Calculated properties

[hybrid DFT (HSE06)] GaAl2BP4 (Pmm2): calculated band gap = 1.67 eV
[hybrid DFT (HSE06)] Mg₄Se₃Te (Cm), -0.5% uniaxial strain along [010]: calculated band gap = 2.89 eV
[hybrid DFT (HSE06)] Pt5GeSi3 (Amm2), on the lattice of Pt5PdSi3: calculated band gap = 0.00 eV
[hybrid DFT (HSE06)] L12 VIr₃, +1.5% uniaxial strain along [001]: calculated band gap = 0.00 eV
[LDA (VWN)] rock-salt CaO (Fm-3m), -1.5% uniaxial strain along [110]: calculated band gap = 3.43 eV; vs observed: unstrained CaO (Fm-3m): band gap = 7.0 eV
[HISS] Al₃BAs₂P₂ (Fmm2): calculated band gap = 1.90 eV
[evGW0@r²SCAN] CsCaAs (P4/nmm): calculated band gap = 2.63 eV
[r²SCAN+D4] KH₂N (P2₁/m): calculated band gap = 2.78 eV